Computed values

Task: estimate the r²SCAN result for trigonal Au₂InPd (space group P3m1, No. 156) (uniaxially strained by -2.25% along [112̄0]).
Answer: mean strain normal to the load axis 1.166 %

Q: What does GAM give for Ag2CuGeSe4 (space group I-4) (on the lattice of Ag2CuSnSe4)?
A: The DOS near EF (about ±0.2 eV) is 0.783 states/eV per atom.

Q: What does PBEsol give for tetragonal Co₃Fe₄ (space group I4/mmm, No. 139) (at p = 8 GPa)?
A: The magnetic moment per atom is 2.21 μB/atom.

Task: estimate the r²SCAN result for tetragonal Al₄As₃GaP₂ (space group I4̄m2, No. 119) (remark: doubtful).
Answer: electron effective mass m* 0.33 m_e

Task: estimate the PET-MAD-S 1.6 (machine-learned potential) result for Bi2AlS4I (space group C2/m) (-1% biaxial strain in the (001) plane).
Answer: atomic volume 25.8 Å³ per atom

Q: What does PBEsol give for NpCo2 (space group Fd-3m) (+2.25% biaxial strain in the (001) plane, other dimensions held)?
A: The mean nearest-neighbour distance is 2.559 angstrom, the minimum distance from Np to its nearest neighbors is 2.825 angstrom and the d_max from Np to its first coordination shell is 2.982 angstrom.

Task: estimate the HSE12s+SOC result for HfNb3C2P2 (space group P3m1) (on the lattice of TiNb3C2P2).
Answer: calculated E_gap 0.00 eV

Task: estimate the Stillinger-Weber (force field) result for rhombohedral CdS₆Zn₅ (space group R3, No. 146) (uniaxially strained by +1.5% along [112̄0]).
Answer: ΔE vs. the undeformed cell 1.110 meV per atom and uniaxial stress σ (positive in tension) 1.153 GPa

Q: What does PBEsol give for orthorhombic B₃In₄P₇ (space group Imm2, No. 44)?
A: The atomic volume is 18.4 Å³ per atom.

Q: What does PBEsol give for Pb4SnS4Te (space group I4mm) (+1% uniaxial strain along [100], other dimensions held)?
A: The calculated E_gap is 0.34 eV.

Task: estimate the r2SCAN+D3(BJ) result for gamma-InSe (space group R3m) (-2.4% biaxial strain in the (10-10) plane).
Answer: ΔE vs. the undeformed cell 6.269 meV per atom and average in-plane stress (tensile positive) -1.459 GPa

Q: What does r2SCAN+D3(BJ) give for cubic krypton (space group Fm3̄m, No. 225) (ε_biax = +1% in the (111) plane)?
A: The ΔE vs. the undeformed cell is 0.203 meV per atom and the average in-plane stress (tensile positive) is 0.068 GPa.